Computed values

1. Cs2Ag4Cl4IBr (Pm): DFT (PBEsol) mean interatomic distance between iodine and its 4 nearest neighbouring atoms 2.854 Å, mean interatomic distance between bromine and its 4 nearest neighbouring atoms 2.773 Å
2. ordered Cd2P3I0.5Cl0.5 (C2): DFT (PBEsol) mean interatomic distance between iodine and its 4 nearest neighbouring atoms 3.068 Å, mean interatomic distance between chlorine and its 4 nearest neighbouring atoms 3.070 Å